Computed values

1. tungsten carbide [P-6m2, hexagonal], suspended (0001)-oriented film, 0.71 nm in thickness,, 5 atomic planes, W termination on each side, ordered N adsorption on the top surface at 6.8 atoms nm⁻²: RPBE on rescaled r²SCAN geometries (remark: this method missed its lab check on elements' work functions) mean work function φ (upper and lower surfaces) 5.27 eV
2. triniobium aluminide [Pm-3n, cubic], free-standing [100] NW (diameter 0.83 nm), 16 atoms/cell, cell formula Al4Nb12: PBEsol on rescaled r²SCAN geometries (remark: this method missed its lab check on elements' work functions) work function 3.90 eV
3. HCOO on Ir(100), 1.19 nm² of surface per periodic cell: rev-vdW-DF2 φ (coverage 5.0 nm⁻²) 3.92 eV, q_Bader per adsorbate (average, 5.0 nm⁻²) -0.49 e, φ (coverage 6.7 nm⁻²) 3.52 eV, q_Bader per adsorbate (average, 6.7 nm⁻²) -0.49 e, φ (coverage 7.6 nm⁻²) 5.08 eV, q_Bader per adsorbate (average, 7.6 nm⁻²) -0.47 e
4. initially bare Ru(10-10), after adsorbing 2.2 Cl per nm², 0.92 nm² cell: rev-vdW-DF2//r²SCAN+rVV10 (remark: its electronic state is in doubt; r2SCAN+rVV10 missed its lab check on level shifts; r2SCAN+rVV10's magnetism here may be an artefact) work function 5.31 eV, work-function difference, modified minus unmodified surface 0.30 eV